Calculated properties

Within r²SCAN, Cs2KCu3As2 (space group #166) is found to have an electron effective mass m* of 0.63 mₑ.

Within PBEsol, ScOF (space group #216) (remark: without LO-TO splitting) is found to have a top zone-centre optical mode of 470 1/cm.

Within optB86b-vdW, PdPt2Sb2 (space group #166) (+1% uniaxial deformation along [1-100]) is found to have a density of states within about 0.2 eV of the Fermi energy of 0.373 states/eV per atom.

Within r²SCAN, WCu5 (space group #189) is found to have a phonon-limited in-plane resistivity ρab at 300 K of 23.78 μΩ cm, a c-axis electron-phonon resistivity at 300 K of 31.20 μΩ cm, an electron-phonon coupling constant λ of 0.196 and an electronic mean free path at T = 300 K of 8.695 nm.

V2MoRu (space group #123) (keeping the Nb2MoRu lattice) was studied in r²SCAN, where its density of states within about 0.2 eV of the Fermi energy equals 0.531 states/eV per atom and its mean Fermi velocity ⟨vF⟩ equals 3.725 10⁵ m/s.

Within optPBE-vdW, LaYRu2Co2B4 (space group C222) is found to have a density of states within about 0.4 eV of the Fermi energy of 0.447 states/eV per atom.

Mg4NiTl (space group I422) was studied in HSE06, where its formation energy from the elements equals -0.04 eV atom⁻¹.

Within HSE06+BSE, chalcopyrite LiGaSe2 is found to have an index of refraction at 589 nm (excitons included) of 2.689.

Within TPSS, LaCoH6 (space group #166) is found to have a V/N of 8.2 Å³/atom.

Within TASK, LiCa2PSe (space group #123) (under biaxial strain of -3% in the (001) plane) is found to have a calculated band gap of 2.80 eV.

Within rev-vdW-DF2, CdLaY (space group #63) is found to have a density of states within about 0.2 eV of the Fermi energy of 0.989 states/eV per atom.

Au2GaAlO4 (space group #58) was studied in r²SCAN, where its V/N equals 11.6 Å³/atom.